r2SCAN run on tetragonal ZrO2, Cu atom occupying a Zr lattice site (Cu_{Zr}) (remark: the spin is unsure; this charge state isn't settled) finished: local moment on the Cu atom (charge +6, in its PAW sphere) = 0.01 μB, local moment on the Cu atom (charge -2, in its PAW sphere) = 0.68 μB
r2SCAN run on Al2MgO4 spinel, Cu interstitial defect (Cu_{i}) (remark: the spin is unsure; a lower state may be missing; this charge state isn't settled) finished: local moment on the Cu atom (charge +3, in its PAW sphere) = 0.90 μB, local moment on the Cu atom (charge +2, in its PAW sphere) = 0.64 μB
r2SCAN run on ferroelectric LiNbO3 [R3c], Cu on Li's site (remark: the spin is unsure) finished: local moment on the Cu atom (charge +2, in its PAW sphere) = 0.95 μB, local moment on the Cu atom (charge +1, in its PAW sphere) = 0.67 μB
r2SCAN run on B-Nb2O5 [C2/c], interstitial Cu (remark: the spin is unsure; a lower state may be missing) finished: local moment on the Cu atom (charge +3, in its PAW sphere) = 0.94 μB, local moment on the Cu atom (charge +2, in its PAW sphere) = 0.64 μB